DFT results

Compound; Space group; System; Theory; Result
CsCl-type ScZn; -; -; PBEsol; "DOS within ~0.2 eV of EF 0.958 states/eV per atom; Drude plasma energy ħω_p averaged over directions 4.461 eV; ρ0λ averaged over transport directions 10.22 10⁻¹⁶ Ω m²"
VCo3Al2; P4/mmm, tetragonal; on the lattice of ZrCo3Al2; r²SCAN; "DOS within ~0.2 eV of EF 0.568 states/eV per atom; spin polarisation near the Fermi level 60.79 %; largest atomic spin magnetic moment 1.258 μB"
VMo; Imma, orthorhombic; -; PBEsol; "DOS within ~0.2 eV of EF 0.712 states/eV per atom; mean magnitude of the group velocity on the Fermi surface 5.129 10⁵ m/s; arithmetic mean of the Voigt and Reuss shear moduli 85.30 GPa; VRH-averaged elastic modulus E 228.8 GPa; Drude plasma energy ħω_p averaged over directions 6.769 eV; ρ0λ averaged over transport directions 6.986 10⁻¹⁶ Ω m²"
Ta3V2W; Cmmm; on the lattice of Ta3Nb2W; r2SCAN+SOC; DOS within ~0.2 eV of EF 1.387 states/eV per atom
1T-ZrTe2; P-3m1; +3% uniaxial strain along [11-20], other dimensions held; LDA (VWN); "DOS within ~0.2 eV of EF 0.304 states/eV per atom; mean magnitude of the group velocity on the Fermi surface 3.952 10⁵ m/s"
Nb2Ru; I4/mcm; on the lattice of Nb2Fe; HISS; DOS within ~0.2 eV of EF 0.630 states/eV per atom
Mn2Co3Al; Cmmm, orthorhombic; -; rev-vdW-DF2; "DOS within ~0.2 eV of EF 0.477 states/eV per atom; spin polarisation near the Fermi level 84.32 %; largest atomic spin magnetic moment 2.673 μB"
Ti3ReNi2; P4/mmm, tetragonal; +1.5% uniaxial strain along [100]; r2SCAN+rVV10; "DOS within ~0.2 eV of EF 1.028 states/eV per atom; strain energy 1.725 meV atom⁻¹; uniaxial stress (tension positive) 2.749 GPa"
ordered Hf0.5Zr0.5Zn; P4mm, tetragonal; -; PBEsol; "DOS within ~0.2 eV of EF 0.704 states/eV per atom; mean magnitude of the group velocity on the Fermi surface 3.528 10⁵ m/s; arithmetic mean of the Voigt and Reuss shear moduli 47.96 GPa; VRH-averaged elastic modulus E 125.2 GPa; second-order elastic constant C11 150.4 GPa; second-order elastic constant C12 72.93 GPa"
La2Ir2Au; Immm, orthorhombic; -; rev-vdW-DF2; DOS within ~0.2 eV of EF 0.688 states/eV per atom
InGa2BAs4; R3m; -2.4% biaxial strain in the (0001) plane, other dimensions held; PBEsol; "DOS within ~0.2 eV of EF 0.039 states/eV per atom; strain energy 13.65 meV atom⁻¹; average in-plane normal stress (+ tensile, − compressive) -4.434 GPa"
Ti3Fe2Zn; P4/mmm, tetragonal; at 7.5 GPa; PBEsol; DOS within ~0.2 eV of EF 0.454 states/eV per atom
TiNbAl4; Amm2, orthorhombic; -; LDA; DOS within ~0.2 eV of EF 0.412 states/eV per atom
MoSi2-type Cr2Al; -; +2% uniaxial strain along [100]; LDA; "DOS within ~0.2 eV of EF 0.833 states/eV per atom; mean magnitude of the group velocity on the Fermi surface 2.766 10⁵ m/s; strain energy 4.467 meV atom⁻¹; uniaxial stress (tension positive) 5.946 GPa"
V3Cr; P4/mmm, tetragonal; -; WC; "DOS within ~0.2 eV of EF 1.416 states/eV per atom; mean magnitude of the group velocity on the Fermi surface 3.777 10⁵ m/s"
HfTiZn4Al2; P-6m2; -; BEEF-vdW; DOS within ~0.2 eV of EF 0.714 states/eV per atom